Q: What does DFT-r2SCAN give for monoclinic Y4Ta3NbO16 (space group C2)?
A: The E_f is -3.58 eV atom⁻¹.